Computed values

* SrPbMo2O8 (space group #82): vdW-DF-cx orientationally averaged effective hole mass (harmonic average) 2.215 m_0
* LuAl2N3 (space group Imm2): PBEsol orientationally averaged effective hole mass (harmonic average) 1.582 m_0, G_VRH 65.92 GPa, Young's modulus (Voigt–Reuss–Hill average) 175.0 GPa, VRH Poisson's ratio 0.328, longitudinal wave velocity of the polycrystalline aggregate 6.466 km/s
* Li2Be2PAs (space group #187): PBEsol orientationally averaged effective hole mass (harmonic average) 0.377 m_0, G_VRH 41.98 GPa, Young's modulus (Voigt–Reuss–Hill average) 100.3 GPa, C11 204.3 GPa, C12 53.22 GPa
* NaLi2H3I2ClBr3 (space group #1): PBEsol (remark: doubtful) orientationally averaged effective hole mass (harmonic average) 3.695 m_0
* Be2Si2PSb3 (space group #5): r²SCAN+D4 orientationally averaged effective hole mass (harmonic average) 0.218 m_0
* HgBe3STe3 (space group #38): r²SCAN orientationally averaged effective hole mass (harmonic average) 0.266 m_0
* Mg2CdC3N6 (space group C2/m): MGGAC orientationally averaged effective hole mass (harmonic average) 1.076 m_0
* FrAg4Br5 (space group #71): mBEEF (remark: doubtful) orientationally averaged effective hole mass (harmonic average) 0.780 m_0
* Pb2Zn3S2Te3 (space group R3m): r²SCAN+rVV10 orientationally averaged effective hole mass (harmonic average) 0.338 m_0
* AlGe3C3N (space group #6): AK13 orientationally averaged effective hole mass (harmonic average) 0.491 m_0
* Mg2RuH6 (space group #225): WC (remark: doubtful) orientationally averaged effective hole mass (harmonic average) 7.956 m_0
* Mg2ScNbO6 (space group #225): PBEsol (remark: doubtful) orientationally averaged effective hole mass (harmonic average) 1.533 m_0
* Ra2YSbO6 (space group #225): LDA (remark: doubtful) orientationally averaged effective hole mass (harmonic average) 1.452 m_0
* WMo2S2Se4 (space group #8): rVV10 orientationally averaged effective hole mass (harmonic average) 0.885 m_0, G_VRH 32.25 GPa, Young's modulus (Voigt–Reuss–Hill average) 80.20 GPa, VRH Poisson's ratio 0.243
* GaBiS3 (space group P21/m): r²SCAN+rVV10+SOC orientationally averaged effective hole mass (harmonic average) 0.815 m_0
* Ag2ZnZrTe4 (space group #82): N12 orientationally averaged effective hole mass (harmonic average) 0.515 m_0